First-principles data

[TPSS] monoclinic InGaO₃ (C2/m, #12): conduction-band effective mass = 0.18 m₀